DFT results

the gas-phase dissociative ionization e⁻ + Co(OMe)2 → Co(OMe)⁺ + OCH3 + 2 e⁻ was studied in ωB97M-V//ωB97X-D3(BJ) (remark: not checked against measurements), where its thermochemical threshold at 0 K equals 11.46 eV. the gas-phase dissociative ionization e⁻ + AlMe2(NiPr2) → AlMe2⁺ + NiPr2 + 2 e⁻ was studied in PBE0-D3(BJ)//ωB97X-D3(BJ) (remark: not checked against measurements), where its thermochemical threshold at 0 K equals 9.96 eV. the gas-phase dissociative electron attachment e⁻ + GeH(NH2)2 → Ge(NH2)2 + H⁻ was studied in CCSD(T)//ωB97X-D3(BJ) (remark: not checked against measurements), where its thermochemical threshold at 0 K equals 0.44 eV. the gas-phase dissociative electron attachment e⁻ + Co(EtCp) → Co⁻ + EtCp was studied in B2GP-PLYP-D3(BJ)//ωB97X-D3(BJ) (remark: not checked against measurements), where its thermochemical threshold at 0 K equals 2.01 eV. the gas-phase dissociative ionization e⁻ + CH2SH → H2CS⁺ + H + 2 e⁻ (parent molecule: sulfanylmethyl radical) was studied in ωB97M-V//ωB97X-D3(BJ) (remark: not checked against measurements), where its thermochemical threshold at 0 K equals 11.14 eV. the gas-phase dissociative electron attachment e⁻ + 4-CF3C6H4NH2 → C7H6F2N⁻ (SMILES Nc1ccc([C](F)F)cc1) + F (parent molecule: 4-(trifluoromethyl)aniline) was studied in r²SCAN-D4//ωB97X-D3(BJ) (remark: not checked against measurements), where its thermochemical threshold at 0 K equals 4.29 eV. Within B2GP-PLYP-D3(BJ)//ωB97X-D3(BJ), the gas-phase dissociative ionization e⁻ + AlH2(OSiMe3) → AlH2⁺ + OSiMe3 + 2 e⁻ (remark: not checked against measurements) is found to have a thermochemical threshold at 0 K of 12.92 eV. Within ωB97M-V//ωB97X-D3(BJ), Cl-atom loss on electron ionization of gaseous ZrClI (products: ZrI⁺ + Cl + 2 e⁻) (remark: not checked against measurements) is found to have a thermochemical threshold at 0 K of 11.79 eV. Within ωB97M-V//ωB97X-D3(BJ), the gas-phase DEA reaction GeBr2I2 + e⁻ → GeBrI2⁻ + Br (remark: not checked against measurements) is found to have a thermochemical threshold at 0 K of -0.94 eV. the gas-phase DEA reaction SiHF2Br + e⁻ → SiHFBr⁻ + F was studied in CCSD(T)//ωB97X-D3(BJ) (remark: not checked against measurements), where its thermochemical threshold at 0 K equals 4.60 eV. the gas-phase reaction of In(CF3) with a free electron to produce In and the CF3⁻ anion was studied in PBE0-D3(BJ)//ωB97X-D3(BJ) (remark: not checked against measurements), where its thermochemical threshold at 0 K equals 0.80 eV. Within PBE0-D3(BJ)//ωB97X-D3(BJ), the gas-phase dissociative ionization e⁻ + SnH2Et2 → SnHEt2 + H⁺ + 2 e⁻ (remark: not checked against measurements) is found to have a thermochemical threshold at 0 K of 16.73 eV. Within ωB97M-V//ωB97X-D3(BJ), the gas-phase dissociative electron attachment e⁻ + MoCp2Br2 → MoCpBr2 + Cp⁻ (remark: not checked against measurements) is found to have a thermochemical threshold at 0 K of 0.89 eV. Within B2GP-PLYP-D3(BJ)//ωB97X-D3(BJ), the electron-induced loss of a singly charged bromine cation from gas-phase MnOBr leaving neutral MnO and 2 free electrons (remark: not checked against measurements) is found to have a thermochemical threshold at 0 K of 15.06 eV. Within ωB97M-V//ωB97X-D3(BJ), the TaBr4 + Br⁻ channel of DEA to gaseous TaBr5 (remark: not checked against measurements) is found to have a thermochemical threshold at 0 K of -0.62 eV. the gas-phase dissociative ionization e⁻ + Ru(C4H6)(CO)3 → Ru(CO)3 + 1,3-C4H6⁺ + 2 e⁻ (ligand: butadiene) was studied in ωB97M-V//ωB97X-D3(BJ) (remark: not checked against measurements), where its thermochemical threshold at 0 K equals 11.53 eV. the gas-phase DEA reaction IrHCl + e⁻ → IrCl⁻ + H was studied in CCSD(T)//ωB97X-D3(BJ) (remark: not checked against measurements; a ground state's spin is unsure), where its thermochemical threshold at 0 K equals 0.93 eV. the gas-phase dissociative electron attachment e⁻ + BCl(OMe) → B(OMe) + Cl⁻ was studied in ωB97M-V//ωB97X-D3(BJ) (remark: not checked against measurements), where its thermochemical threshold at 0 K equals -0.56 eV. Within CCSD(T)//ωB97X-D3(BJ), the gas-phase DEA reaction C2F3I + e⁻ → CF2CI⁻ + F (parent molecule: trifluoroiodoethylene) (remark: not checked against measurements) is found to have a thermochemical threshold at 0 K of 2.23 eV. Within PBE0-D3(BJ)//ωB97X-D3(BJ), the gas-phase ion-pair formation e⁻ + PFBr2 → PBr2⁺ + F⁻ + e⁻ (remark: not checked against measurements) is found to have a thermochemical threshold at 0 K of 9.98 eV. Within r²SCAN-D4//ωB97X-D3(BJ), the gas-phase ion-pair formation e⁻ + Mo(NtBu)(OH) → Mo(NtBu)⁺ + OH⁻ + e⁻ (remark: not checked against measurements) is found to have a thermochemical threshold at 0 K of 9.31 eV. Within r²SCAN-D4//ωB97X-D3(BJ), electron attachment to an isolated MoCl5(SH) molecule with dissociation into neutral MoCl5 and the SH⁻ anion (remark: not checked against measurements) is found to have a thermochemical threshold at 0 K of -1.25 eV. H-atom loss on electron ionization of gaseous SiH2(OSiH3) (products: SiH(OSiH3)⁺ + H + 2 e⁻) was studied in PBE0-D3(BJ)//ωB97X-D3(BJ) (remark: not checked against measurements), where its thermochemical threshold at 0 K equals 10.75 eV. Within B2GP-PLYP-D3(BJ)//ωB97X-D3(BJ), the electron-induced dipolar dissociation of gaseous TaI5 into I⁻ and TaI4⁺ (remark: not checked against measurements) is found to have a thermochemical threshold at 0 K of 5.72 eV.